Relaxed structures from a DFT study of the aqueous equilibrium [Ag(C2H3O2)(H2O)2] ⇌ [Ag(C2H3O2)(OH)]⁻ + H2O + H⁺; ligand, in any protonation state: acetate

They can include metastable forms and fragments. Learned potentials proposed many of the starting structures.

A dissolved species (1 Ag, 2 C, 4 H and 3 O atoms, charge -1, singlet), relaxed in B3LYP-D4 in a continuum of water:
10
pbc="F F F"
Ag 1.842 -0.602 -1.074
O 0.205 0.606 -0.469
C -0.623 0.139 0.398
C -1.767 1.067 0.766
O -0.528 -0.992 0.917
H -1.365 2.024 1.131
H -2.414 0.622 1.532
H -2.363 1.286 -0.135
O 3.495 -1.655 -1.775
H 3.517 -2.494 -1.291

A dissolved species (1 Ag, 2 C, 6 H and 4 O atoms, charge -1, singlet), relaxed in B3LYP-D4 in a continuum of water:
13
pbc="F F F"
Ag -1.089 1.089 1.904
O 0.391 0.744 -0.476
C 0.477 -0.384 -1.022
C 1.478 -0.599 -2.147
O -0.236 -1.393 -0.694
H 2.045 0.315 -2.368
H 2.175 -1.405 -1.869
H 0.946 -0.928 -3.054
O -1.819 -0.874 1.254
O -0.498 2.972 2.615
H -1.191 -1.126 0.482
H -1.696 -1.549 1.939
H -0.983 3.138 3.436

A dissolved species (1 Ag, 2 C, 4 H and 3 O atoms, charge -1, singlet), relaxed in B3LYP-D4 in a continuum of water:
10
pbc="F F F"
Ag -1.726 -0.655 -1.145
O 0.173 0.125 -0.603
C 0.5 0.147 0.641
C 1.863 0.743 0.942
O -0.231 -0.268 1.563
H 2.626 0.3 0.285
H 2.142 0.595 1.994
H 1.834 1.824 0.727
O -3.581 -1.403 -1.719
H -3.6 -1.407 -2.687

A dissolved species with 12 outer waters (1 Ag, 2 C, 28 H and 15 O atoms, charge -1, singlet), relaxed in B3LYP-D4 in a continuum of water:
46
pbc="F F F"
Ag 0.645 0.956 -1.04
O 2.436 1.57 -0.084
C 2.521 1.63 1.196
C 3.887 1.959 1.754
O 1.549 1.427 1.958
H 3.86 2.049 2.846
H 4.252 2.896 1.308
H 4.593 1.164 1.466
O -1.105 0.33 -1.988
H -0.888 -0.383 -2.62
O -3.352 -1.017 -4.753
H -4.008 -1.721 -4.636
H -3.537 -0.366 -4.024
O -2.181 -0.537 0.257
H -1.616 -1.27 0.594
H -1.771 -0.27 -0.626
O 4.381 1.643 -1.948
H 4.604 2.57 -2.125
H 3.729 1.674 -1.203
O 0.853 -0.971 3.203
H 0.057 -0.641 3.687
H 1.197 -0.167 2.755
O -1.403 0.218 4.264
H -2.187 -0.352 4.266
H -1.458 0.733 3.417
O -1.267 1.522 1.865
H -1.598 0.811 1.262
H -0.289 1.498 1.772
O 2.794 -1.942 4.912
H 2.088 -1.614 4.305
H 2.684 -2.905 4.918
O -4.771 -0.592 -0.541
H -5.281 -0.037 0.068
H -3.862 -0.64 -0.147
O -0.442 -2.452 1.271
H 0.079 -1.942 1.94
H 0.201 -2.701 0.59
O -3.618 0.793 -2.737
H -4.126 0.367 -2.013
H -2.664 0.705 -2.442
O 2.899 0.522 -4.022
H 1.998 0.422 -3.679
H 3.404 0.937 -3.283
O -0.779 -1.718 -4.022
H -1.71 -1.555 -4.312
H -0.793 -2.603 -3.63

A dissolved species with 12 outer waters (1 Ag, 2 C, 30 H and 16 O atoms, charge -1, singlet), relaxed in B3LYP-D4 in a continuum of water:
49
pbc="F F F"
Ag 1.046 1.084 -0.468
O 1.947 2.424 0.914
C 1.334 2.785 1.98
C 2.077 3.724 2.903
O 0.166 2.426 2.26
H 3.158 3.536 2.869
H 1.703 3.64 3.932
H 1.901 4.755 2.553
O 0.18 -0.312 -1.795
H 0.336 -0.055 -2.716
O 2.426 -1.88 -1.376
H 1.589 -1.383 -1.558
H 2.423 -2.643 -1.999
O 2.332 -4.116 -3.031
H 1.444 -4.443 -2.735
H 2.214 -3.876 -3.963
O -2.835 2.984 -2.406
H -2.664 2.102 -1.993
H -3.048 2.785 -3.329
O -0.064 -4.899 -1.989
H -0.731 -5.221 -2.613
H -0.437 -4.054 -1.62
O -1.484 3.081 4.387
H -2.236 2.503 4.136
H -0.823 2.914 3.678
O -1.684 0.553 1.518
H -1.936 0.635 0.565
H -0.969 1.217 1.672
O -3.507 1.337 3.402
H -2.906 0.998 2.691
H -3.665 0.574 3.979
O 4.383 -0.022 -1.614
H 4.177 0.486 -2.414
H 3.671 -0.714 -1.56
O 4.622 1.709 0.576
H 3.712 2.029 0.756
H 4.515 1.095 -0.185
O -1.022 -2.574 -0.991
H -0.568 -1.775 -1.375
H -0.905 -2.462 -0.015
O -2.289 0.607 -1.166
H -1.398 0.268 -1.464
H -2.894 -0.161 -1.279
O -3.631 -1.83 -1.322
H -3.943 -2.096 -2.2
H -2.718 -2.21 -1.244
O -0.69 -1.985 1.678
H -1.052 -1.062 1.676
H -1.255 -2.477 2.293
